First-principles data

According to r2SCAN, the VNiSi(0 0 1) surface in Pnma has a work function of 4.19 eV. According to r2SCAN+rVV10, the (0001) surface of Pb2SbF in R-3m has a work function of 3.87 eV. At the r2SCAN level, the Mg3VCoNi(1 1 0) surface in F-43m shows a work function of 3.10 eV. According to r2SCAN, the MAX-phase Cr2GaN(10-12) surface has a work function of 4.05 eV. According to PBEsol, the Fe4CoB3(1 0 1) surface in I4/mcm has a work function of 4.92 eV. According to r2SCAN, the (105) surface of KCo2S2 in I4/mmm has a work function of 3.15 eV. According to r2SCAN, the SmRu2B2(0 1 0) surface in Fddd has a work function of 4.04 eV. According to r2SCAN, the (001) surface of NbNiSi in Pnma (no spin) has a work function of 4.12 eV. At the r2SCAN level, the (11-23) surface of IrTeO6 in R-3 shows a work function of 6.84 eV. At the PBEsol level, the Ta2WC2(1 1 0) surface in I4/mmm shows a work function of 3.93 eV. At the r2SCAN level, the Fe3RhAl4(1 1 2) surface in I4/mmm shows a work function of 4.51 eV. At the r2SCAN level, the ZrNb3Mn6Si2(11-20) surface in P3m1 shows a work function of 3.95 eV. At the r2SCAN level, the Fe5SiB2(0 0 1) surface in I4/mcm shows a work function of 4.69 eV. At the r2SCAN level, the (110) surface of B2 RuGa in Pm-3m shows a work function of 4.73 eV. According to r2SCAN, the CoCuGa2(2 1 1) surface in Fm-3m has a work function of 4.66 eV. At the r2SCAN level, the (110) surface of LaCo4Ru in Cmmm shows a work function of 2.74 eV. According to r2SCAN, the TcSi2(1 1 0) surface in I4/mmm has a work function of 4.68 eV. At the r2SCAN level, the Mn2NiSb(0 1 0) surface in Pmn2_1 shows a work function of 4.15 eV. At the r2SCAN level, the Lu2TiTa2Ru10Sn5(1 0 0) surface in I4/mmm shows a work function of 4.25 eV. At the PBEsol level, the A15 Nb3Al(1 1 1) surface in Pm-3n shows a work function of 3.91 eV. According to r2SCAN, the Ta4Mo2C5(01-18) surface in R-3m has a work function of 3.56 eV. At the r2SCAN level, the TaFe7C(2 2 1) surface in Cmmm shows a work function of 4.64 eV. According to r2SCAN, the HfSb(1 0 0) surface in P2_13 has a work function of 4.05 eV. According to r2SCAN+D4, the SbSe(0001) surface in P-3m1 has a work function of 4.84 eV. At the r2SCAN level, the ScAu2Zn(3 3 1) surface in Fm-3m shows a work function of 4.17 eV. At the r2SCAN level, the Ti2Si(1 1 2) surface in I4/mcm shows a work function of 3.67 eV. According to r2SCAN, the Sc2Mn3Ni(01-12) surface in R-3m has a work function of 3.71 eV. At the r2SCAN level, the FeAg(1 0 0) surface in P4/mmm shows a work function of 4.11 eV. According to r2SCAN, the (10-10) surface plane of niccolite (NiAs) (nonmagnetic calculation) has a work function of 4.93 eV. According to r2SCAN, the Mn3Cu2(1 0 7) surface in I4/mmm has a work function of 4.09 eV. At the r2SCAN level, the Sc3B4C(2 0 3) surface in C2/m shows a work function of 3.72 eV. At the r2SCAN level, the MnCoAs(10-11) surface in P-62m shows a work function of 4.33 eV.